| crystal | system | functional | formation energy [eV] |
|---|---|---|---|
| fcc magnesium | H_i^× defect, 36-atom cell, μi = μi(pure element) | PET-OMat-S (machine-learned potential) | 0.09 |